First-principles data

According to DFT (r2SCAN), a (100)-oriented monoclinic PtCu$_{3}$ surface (P2/m, monoclinic) (8.4 Å slab) has a work function of 4.9 eV.